Simulation summary

crystal  space group  system  method  remark  result
bare TiO2 rutile (110) surface  -  Mo atom (in F4Mo; bonded to 4 F, and to 2 O of the surface) of reacted MoF6 (split into F4MoO (with O from the slab, on O and Ti) and 2 × F (on Ti)), coverage = 0.87/nm2  r2SCAN on r2SCAN+rVV10 geometries  other products may be lower  Bader charge of Mo (ground state) 2.96 e
pristine monoclinic HfO2(-111)  -  Mo atom (bonded to O and 4 Cl, and to O of the surface) of intact adsorbed MoOCl4, coverage = 0.76/nm2  r2SCAN on r2SCAN+rVV10 geometries  -  Bader charge of Mo (ground state) 2.50 e
uncovered (110) face of molybdenum  -  surface Mo atom (bonded to 10 Mo, and to Al of the adsorbate; 0.1 Å below the adsorbate-free surface's top heavy atom) beside intact adsorbed AlMeCl2, coverage = 0.89/nm2  r2SCAN on r2SCAN+rVV10 geometries  at best metastable, as a reacted form is lower  Bader charge of Mo (ground state) -0.48 e; Bader charge of Mo (with the core hole, counting its charge) -0.94 e
ScAl  Pm-3m  Mo migration by the vacancy mechanism, starting from Mo on Sc's site and a vacancy of Sc, whose lowest pair has Mo moved to Al's site  DFT-r2SCAN  -  Bader charge of Mo (at the transition state) -1.43 e; magnetic moment of Mo (at the transition state) 1.14 μB; relaxation volume (at the transition state) -10.7 Å³; shortest Mo-Al distance (at the transition state) 2.56 Å
RuAl  Pm-3m  molybdenum diffusion by exchange with a vacancy, starting from Mo_Ru + V_Ru, lowest-energy pair with Mo moved to the Al site  DFT-r2SCAN  -  Bader charge of Mo (in the lowest state) 0.60 e; magnetic moment of Mo (in the lowest state) 0 μB; relaxation volume (in the lowest state) 3.1 Å³; shortest Mo-Ru distance (in the lowest state) 2.48 Å; shortest Mo-Al distance (in the lowest state) 2.72 Å